Simulation summary

binary-encounter-Bethe (BEB) theory on G0W0 levels//ωB97X-D3(BJ) run on gaseous Ti(OMe)2, name: dimethoxotitanium (remark: not checked against measurements) finished: ionization rate constant Kiz for Maxwellian electrons at Te = 2 eV = 8.4e-16 m³/s, ionization rate constant Kiz for Maxwellian electrons at Te = 3 eV = 4.6e-15 m³/s, ionization rate constant Kiz for Maxwellian electrons at Te = 5 eV = 2.4e-14 m³/s, ionization rate constant Kiz for Maxwellian electrons at Te = 10 eV = 1.1e-13 m³/s
binary-encounter-Bethe (BEB) theory on G0W0 levels//ωB97X-D3(BJ) run on gaseous Ag(NH3), name: amminesilver (remark: not checked against measurements) finished: ionization rate constant Kiz for Maxwellian electrons at Te = 2 eV = 2e-15 m³/s, ionization rate constant Kiz for Maxwellian electrons at Te = 3 eV = 7.6e-15 m³/s, ionization rate constant Kiz for Maxwellian electrons at Te = 5 eV = 2.8e-14 m³/s, ionization rate constant Kiz for Maxwellian electrons at Te = 10 eV = 9.7e-14 m³/s
binary-encounter-Bethe (BEB) theory on G0W0 levels//ωB97X-D3(BJ) run on gaseous CoOF, name: fluorooxocobalt (remark: not checked against measurements) finished: ionization rate constant Kiz for Maxwellian electrons at Te = 2 eV = 5.3e-17 m³/s, ionization rate constant Kiz for Maxwellian electrons at Te = 3 eV = 6.1e-16 m³/s, ionization rate constant Kiz for Maxwellian electrons at Te = 5 eV = 5.1e-15 m³/s, ionization rate constant Kiz for Maxwellian electrons at Te = 10 eV = 3.2e-14 m³/s
binary-encounter-Bethe (BEB) theory on G0W0 levels//ωB97X-D3(BJ) run on gaseous ZrF3(NH2), name: amidotrifluorozirconium (remark: not checked against measurements) finished: ionization rate constant Kiz for Maxwellian electrons at Te = 2 eV = 9.3e-17 m³/s, ionization rate constant Kiz for Maxwellian electrons at Te = 3 eV = 9.8e-16 m³/s, ionization rate constant Kiz for Maxwellian electrons at Te = 5 eV = 8.2e-15 m³/s, ionization rate constant Kiz for Maxwellian electrons at Te = 10 eV = 5.2e-14 m³/s
binary-encounter-Bethe (BEB) theory on G0W0 levels//ωB97X-D3(BJ) run on gaseous WF2(NH2), name: amidodifluorotungsten (remark: not checked against measurements; a ground state's spin is unsure) finished: ionization rate constant Kiz for Maxwellian electrons at Te = 2 eV = 8e-16 m³/s, ionization rate constant Kiz for Maxwellian electrons at Te = 3 eV = 4.2e-15 m³/s, ionization rate constant Kiz for Maxwellian electrons at Te = 5 eV = 1.9e-14 m³/s, ionization rate constant Kiz for Maxwellian electrons at Te = 10 eV = 8.2e-14 m³/s
binary-encounter-Bethe (BEB) theory on G0W0 levels//ωB97X-D3(BJ) run on gaseous RuCp(SiH3)(CO), name: carbonyl(cyclopentadienyl)(silyl)ruthenium (remark: not checked against measurements) finished: ionization rate constant Kiz for Maxwellian electrons at Te = 2 eV = 1.3e-15 m³/s, ionization rate constant Kiz for Maxwellian electrons at Te = 3 eV = 8.2e-15 m³/s, ionization rate constant Kiz for Maxwellian electrons at Te = 5 eV = 4.4e-14 m³/s, ionization rate constant Kiz for Maxwellian electrons at Te = 10 eV = 2e-13 m³/s
binary-encounter-Bethe (BEB) theory on G0W0 levels//ωB97X-D3(BJ) run on gaseous CF3CN, name: trifluoroacetonitrile (remark: not checked against measurements) finished: ionization rate constant Kiz for Maxwellian electrons at Te = 2 eV = 2.1e-17 m³/s, ionization rate constant Kiz for Maxwellian electrons at Te = 3 eV = 3.5e-16 m³/s, ionization rate constant Kiz for Maxwellian electrons at Te = 5 eV = 4e-15 m³/s, ionization rate constant Kiz for Maxwellian electrons at Te = 10 eV = 3.2e-14 m³/s
binary-encounter-Bethe (BEB) theory on G0W0 levels//ωB97X-D3(BJ) run on gaseous W(CO)(N2), name: carbonyl(dinitrogen)tungsten (remark: not checked against measurements; a ground state's spin is unsure) finished: ionization rate constant Kiz for Maxwellian electrons at Te = 2 eV = 1.9e-15 m³/s, ionization rate constant Kiz for Maxwellian electrons at Te = 3 eV = 8.7e-15 m³/s, ionization rate constant Kiz for Maxwellian electrons at Te = 5 eV = 3.5e-14 m³/s, ionization rate constant Kiz for Maxwellian electrons at Te = 10 eV = 1.3e-13 m³/s
binary-encounter-Bethe (BEB) theory on G0W0 levels//ωB97X-D3(BJ) run on gaseous GaH2(NH3), name: amminedihydridogallium (remark: not checked against measurements) finished: ionization rate constant Kiz for Maxwellian electrons at Te = 2 eV = 9.9e-16 m³/s, ionization rate constant Kiz for Maxwellian electrons at Te = 3 eV = 4.5e-15 m³/s, ionization rate constant Kiz for Maxwellian electrons at Te = 5 eV = 1.9e-14 m³/s, ionization rate constant Kiz for Maxwellian electrons at Te = 10 eV = 7.1e-14 m³/s
binary-encounter-Bethe (BEB) theory on G0W0 levels//ωB97X-D3(BJ) run on gaseous NiCl2(OMe2), name: dichloro(dimethyl ether)nickel (remark: not checked against measurements) finished: ionization rate constant Kiz for Maxwellian electrons at Te = 2 eV = 3.1e-16 m³/s, ionization rate constant Kiz for Maxwellian electrons at Te = 3 eV = 2.9e-15 m³/s, ionization rate constant Kiz for Maxwellian electrons at Te = 5 eV = 2e-14 m³/s, ionization rate constant Kiz for Maxwellian electrons at Te = 10 eV = 1.1e-13 m³/s
binary-encounter-Bethe (BEB) theory on G0W0 levels//ωB97X-D3(BJ) run on gaseous SiH2Et, name: ethyldihydridosilicon (remark: not checked against measurements) finished: ionization rate constant Kiz for Maxwellian electrons at Te = 2 eV = 4e-16 m³/s, ionization rate constant Kiz for Maxwellian electrons at Te = 3 eV = 2.8e-15 m³/s, ionization rate constant Kiz for Maxwellian electrons at Te = 5 eV = 1.6e-14 m³/s, ionization rate constant Kiz for Maxwellian electrons at Te = 10 eV = 8e-14 m³/s
binary-encounter-Bethe (BEB) theory on Hartree-Fock orbitals with an ωB97M-V threshold run on gaseous WOCl4(py), name: tetrachlorooxo(pyridine)tungsten (remark: not checked against measurements) finished: ionization rate constant Kiz for Maxwellian electrons at Te = 2 eV = 3.9e-16 m³/s, ionization rate constant Kiz for Maxwellian electrons at Te = 3 eV = 3.9e-15 m³/s, ionization rate constant Kiz for Maxwellian electrons at Te = 5 eV = 3e-14 m³/s, ionization rate constant Kiz for Maxwellian electrons at Te = 10 eV = 1.7e-13 m³/s
binary-encounter-Bethe (BEB) theory on G0W0 levels//ωB97X-D3(BJ) run on gaseous AsH2(iPr), name: isopropylarsine (remark: not checked against measurements) finished: ionization rate constant Kiz for Maxwellian electrons at Te = 2 eV = 4e-16 m³/s, ionization rate constant Kiz for Maxwellian electrons at Te = 3 eV = 3.2e-15 m³/s, ionization rate constant Kiz for Maxwellian electrons at Te = 5 eV = 2e-14 m³/s, ionization rate constant Kiz for Maxwellian electrons at Te = 10 eV = 1e-13 m³/s
binary-encounter-Bethe (BEB) theory on G0W0 levels//ωB97X-D3(BJ) run on gaseous Se(iPr)Cl, name: chloro(isopropyl)selenium (remark: not checked against measurements) finished: ionization rate constant Kiz for Maxwellian electrons at Te = 2 eV = 5.6e-16 m³/s, ionization rate constant Kiz for Maxwellian electrons at Te = 3 eV = 4.1e-15 m³/s, ionization rate constant Kiz for Maxwellian electrons at Te = 5 eV = 2.5e-14 m³/s, ionization rate constant Kiz for Maxwellian electrons at Te = 10 eV = 1.2e-13 m³/s
binary-encounter-Bethe (BEB) theory on G0W0 levels//ωB97X-D3(BJ) run on gaseous Zr(MeCp)Me, name: methyl(methylcyclopentadienyl)zirconium (remark: not checked against measurements) finished: ionization rate constant Kiz for Maxwellian electrons at Te = 2 eV = 2.9e-15 m³/s, ionization rate constant Kiz for Maxwellian electrons at Te = 3 eV = 1.3e-14 m³/s, ionization rate constant Kiz for Maxwellian electrons at Te = 5 eV = 5.6e-14 m³/s, ionization rate constant Kiz for Maxwellian electrons at Te = 10 eV = 2.2e-13 m³/s
binary-encounter-Bethe (BEB) theory on G0W0 levels//ωB97X-D3(BJ) run on gaseous ZnHI, name: hydridoiodozinc (remark: not checked against measurements) finished: ionization rate constant Kiz for Maxwellian electrons at Te = 2 eV = 4.3e-16 m³/s, ionization rate constant Kiz for Maxwellian electrons at Te = 3 eV = 3.1e-15 m³/s, ionization rate constant Kiz for Maxwellian electrons at Te = 5 eV = 1.8e-14 m³/s, ionization rate constant Kiz for Maxwellian electrons at Te = 10 eV = 7.7e-14 m³/s